Formula  Symmetry  System  Functional  Remark  Result
Mo₄TaS₁₀  Cm, No. 8  freestanding sheet, 2 layers  HSE06+D3(BJ)  -  density of states within about 0.2 eV of the Fermi energy 0.162 states/eV per atom
Ruddlesden-Popper Ba2SnO4  I4/mmm  (100) surface, 4.2 Å film  MS1  doubtful: it includes the strain energy of another functional's geometry  specific surface energy 0.73 J m-2
PtEuGe₃  I4mm, No. 107  (100) surface, 8.9 Å film  r2SCAN meta-GGA  doubtful: it includes the strain energy of another functional's geometry  specific surface energy 0.80 J m-2
Al₅InN₃P₃  P3m1, No. 156  Ge replacing P (next to 3 Al and 1 In), 1 in 12  r2SCAN meta-GGA  -  density of states within about 0.4 eV of the Fermi energy 0.080 states/eV per atom
BiScS₂  -  film, in (010) orientation,, about 7 Å thick ({11-20} on the underlying hexagonal axes)  r2SCAN meta-GGA  -  ionization potential (IP) 4.12 eV
Al₅Ga₂Ag  C2/m, No. 12  Pt replacing Ag, 1 in 4  r2SCAN+SOC  -  density of states within about 0.4 eV of the Fermi energy 0.325 states/eV per atom
MoTaS₃Se  P3m1, No. 156  neutral Se-on-S antisite (site 4 of 6), 36-atom cell, from the pure elements  SG4  doubtful: it includes the strain energy of another functional's geometry  defect formation enthalpy ΔHf 0.20 eV
Fe₄TaHf  F-43m, No. 216  -  DFT (PBEsol)  -  density of states within about 0.4 eV of the Fermi energy 1.062 states/eV per atom; spin polarization ratio near the Fermi energy -19.50 %; largest local spin magnetic moment μ_spin 1.684 Bohr magnetons
Ga₃Pt₄HfCa₂  P-4m2, No. 115  neutral vacancy on the Pt sublattice (site 1 of 3), 30-atom cell  r2SCAN meta-GGA  -  density of states within about 0.4 eV of the Fermi energy 0.514 states/eV per atom
Cd₃PbS₄  Cm, No. 8  -  HSE06 hybrid DFT  -  computed minimum vertical band gap 2.773 eV
Ti3Co2Au3  P-62m  (10-10) surface, 11.8 Å film  DFT-LDA  -  density of states within about 0.2 eV of the Fermi energy 1.014 states/eV per atom
LaPTe  Pnma  (010) surface, 8.0 Å film  HSEsol  -  ionization potential (IP) 4.75 eV